Computed values

aqueous [Cr(C2H5O7P2)(OH)(H2O)3]⁻ (octahedral, quartet, ligand bound by 2 phosphoryl O, protonated at alcohol O and phosphoryl O; ligand, in any protonation state: 1-hydroxyethane-1,1-diphosphonate) was studied in ωB97M-V/SMD//B3LYP-D4 with no outer waters, where its IAO charge on Cr equals 1.51 e, its q(1-hydroxyethane-1,1-diphosphonate), IAO equals -2.38 e, its OH ligand charge (IAO) equals -0.51 e, its mean IAO partial charge on the H₂O ligands equals 0.13 e, its q_IAO(most positive H) equals 0.441 e and its Cr spin population equals 2.91.